PBE+D3(BJ) gives a two-dimensional structure of BiSbTe3 (bilayer, parallel stacking, Te over Te) (remark: doubtful) an E_vac − E_CBM of 4.30 eV. r2SCAN+D3(BJ) gives a two-dimensional structure of InS an E_vac − E_CBM of 4.42 eV. HSEsol gives a sheet of Bi2SeTe2 (two layers, parallel, Te over Bi) (remark: doubtful) an E_vac − E_CBM of 5.25 eV. PBE+D3(BJ) gives a two-dimensional structure of MgCl2 (bilayer, 180° twist, Cl on top of Cl) an E_vac − E_CBM of 2.30 eV. PBEsol predicts that a sheet of WTe2 has an E_vac − E_CBM of 3.66 eV. PBEsol+D3 predicts that a two-dimensional structure of SnZnTe2 (bilayer, 180° twist, Te on top of Te) (remark: doubtful) has an E_vac − E_CBM of 5.32 eV. revPBE+D3 predicts that a two-dimensional structure of SnS2 (bilayer, 180° twist, S on top of S) has an E_vac − E_CBM of 5.19 eV. vdW-DF2 predicts that a sheet of HfSeTe (two layers, turned 180°, Te over Hf) (remark: doubtful) has an E_vac − E_CBM of 5.07 eV. revTPSS predicts that a two-dimensional structure of ScSbSe2Te (remark: doubtful) has an E_vac − E_CBM of 4.01 eV. r2SCAN predicts that a two-dimensional structure of InTe (2L, θ = 0°, Te-over-hollow registry) has an E_vac − E_CBM of 3.86 eV. r2SCAN+rVV10 gives a two-dimensional structure of Ge2SbBiSe5 (bilayer, 180° twist, Se above subsurface Se) (remark: doubtful) an E_vac − E_CBM of 4.61 eV. PBE0@PBE predicts that a two-dimensional structure of GaTe (2L, θ = 0°, Te-over-hollow registry) (remark: doubtful) has an E_vac − E_CBM of 3.40 eV. PBE+D3 gives a two-dimensional structure of SbGaSe2S (bilayer, parallel stacking, Se over Se) (remark: doubtful) an E_vac − E_CBM of 4.84 eV. PBE+D3(BJ) predicts that a two-dimensional structure of WS2 (180°-twisted bilayer with S in the hollow position) has an E_vac − E_CBM of 3.81 eV. LDA gives a two-dimensional structure of PbSe (parallel bilayer, Pb-on-Se stacking) (remark: doubtful) an E_vac − E_CBM of 5.67 eV. LDA gives a sheet of ZrS2 an E_vac − E_CBM of 5.54 eV. LDA gives a two-dimensional structure of HgGeSe2 (bilayer, parallel stacking, Se over Se) (remark: doubtful: the smearing may have much effect on the result) an E_vac − E_CBM of 5.61 eV. WC gives a sheet of TiSe2 (two layers, turned 180°, Se over Ti) an E_vac − E_CBM of 5.72 eV. HSE06@PBE gives a two-dimensional structure of InGaSeTe (remark: doubtful) an E_vac − E_CBM of 4.21 eV. LDA predicts that a two-dimensional structure of WSSe (2L, θ = 0°, S-over-hollow registry) (remark: doubtful) has an E_vac − E_CBM of 3.55 eV. HSE06@PBE predicts that a sheet of Ga2TeSe (two layers, parallel, Se over Te) (remark: doubtful) has an E_vac − E_CBM of 3.53 eV. LDA predicts that a two-dimensional structure of GaSe (180°-twisted bilayer with Se in the hollow position) has an E_vac − E_CBM of 4.40 eV. PBE+D3(BJ) gives a two-dimensional structure of MoS2 (2L, θ = 0°, S-over-hollow registry) (remark: doubtful) an E_vac − E_CBM of 4.17 eV. HSE06 gives a sheet of MoSeTe (two layers, parallel, Te over Se) (remark: doubtful) an E_vac − E_CBM of 4.65 eV.